Calculations on electrons in Sr6CaHf(BO3)6 (R-3) with HSE06+SOC yield a Seebeck coefficient at 300 K (doping 1e+18 per cm³) of -454 μV/K, a Seebeck coefficient at 300 K (doping 1e+19 per cm³) of -260 μV/K, a Seebeck coefficient at 300 K (doping 1e+20 per cm³) of -98 μV/K and a Seebeck coefficient at 300 K (doping 1e+21 per cm³) of -48 μV/K.

Calculations on Ba3TlBr (No. 11) (300 K) with r2SCAN+rVV10 yield a cubic forces at classical thermal displacements percent of harmonic of 27, a four phonon percent of heat carrying phonons scattering of 7 and a tunnelling percent of conductivity of 18.